crystal & space group & theory & result \\
\hline
Al$_2$Ni$_2$O$_7$ & C2/m & r²SCAN & total magnetic moment per atom 0.0 Bohr magnetons per atom \\
Nb$_4$BiNaO$_4$F$_{16}$ & C2 & r2SCANh & total magnetic moment per atom 0.0 Bohr magnetons per atom \\
VPtO$_4$ & P$\bar{4}$2$_1$m & r2SCAN+U & maximum local moment m$_{max}$ 0.87 μ_B; saturation magnetization 0.00 T; energy gain of the FM state over the most stable alternative spin configuration -5 meV per magnetic atom \\
BeB$_2$S$_4$ & I$\bar{4}$2m & r²SCAN & total magnetic moment per atom 0.0 Bohr magnetons per atom \\